compound	symmetry	case	theory	result
CsPO$_2$H$_2$ (010)	No. 62	9.9-Å-thick slab	HSE06	electron affinity 0.6 eV
Pd4AuIn3	P4/mmm	neutral Au-on-Pd antisite, 32-atom cell, from the pure elements	PBEsol	formation enthalpy 0.7 eV